Computed values

Formula  Space group  Functional  Result
C11H11ClFeSi  Cc  hybrid DFT (HSE06)  calculated band gap 5.03 eV
AlV12As3  Pmmm, No. 47  DFT (r2SCAN)  reflectivity (450 nm) 60 %; reflectivity (550 nm) 60 %; reflectivity (633 nm) 62 %; reflectivity (650 nm) 61 %
Rh3Ti2Ge  Cmmm, No. 65  DFT (r2SCAN)  CIELAB lightness 77; CIE a* 0.00; b* value -3; C* 3
Al4CuPdSc2  Amm2, No. 38  DFT (r2SCAN)  C_abs/V of a small sphere in water (400–700 nm) 16 μm²/μm³; C_abs/V of a small sphere in water (700–1350 nm) 4.1 μm²/μm³
Hf3Rh2Pd  Cmmm  DFT (r2SCAN)  CIELAB lightness 74; CIE a* 6; b* value 24; C* 25
BeI2O6  C2/c, No. 15  r2SCAN+rVV10  energy above the convex hull 15 meV per atom; atomisation energy per atom 3.54 eV atom⁻¹; density ρ 4.51 g/cc; formation energy per atom including spin-orbit coupling -0.867 eV atom⁻¹
RuUS3  Pnma, No. 62  DFT (r2SCAN)  K_0 114 GPa
AlPd2Ba5O11  Pnma, No. 62  DFT (r2SCAN)  2p orbital population per O atom (occupied states) 5.2; mean energy of the filled oxygen 2p states measured from the Fermi level -2.08 eV
In7GeIrO8  F-43m, No. 216  DFT (r2SCAN)  calculated minimum direct band gap with spin-orbit coupling 0.76 eV
InSbSe3  Cmc21, No. 36  r2SCAN+rVV10  a-axis hole effective mass 0.32 m_0; hole mass parallel to the c-axis 0.39 m_0; effective hole mass parallel to b 1.4 m_0
BiAu2Ag2  C2/m, No. 12  DFT (r2SCAN)  E_form 0.04 eV atom⁻¹
V2PdTe4  I41/amd, No. 141  r2SCAN+rVV10  shortest Pd–Te bond length 2.62 Å; shortest V–Te bond length 2.75 Å
Zn5La6Ge  Cmmm, No. 65  DFT (r2SCAN)  net magnetic moment μ 0.00 μB per atom
NbRh3Sr8O16  I-42m, No. 121  hybrid DFT (HSE06)  largest magnitude of the magnetisation integrated over one Rh-centred atomic sphere 0.56 μ_B; largest magnitude of the magnetisation integrated over one O-centred atomic sphere 0.10 μ_B
ZnCd4Se5  R3m, No. 160  hybrid DFT (HSE06)  calculated band gap 1.57 eV
V3OF11  P-1, No. 2  r2SCAN+U+rVV10  3d orbital population per V atom (occupied states) 2.7; centroid of the occupied V 3d PDOS (E_VBM = 0) -4.19 eV; 2p orbital population per O atom (occupied states) 4.5; centroid of the occupied O 2p PDOS (E_VBM = 0) -3.45 eV; 2p orbital population per F atom (occupied states) 5.5; centroid of the occupied F 2p PDOS (E_VBM = 0) -3.87 eV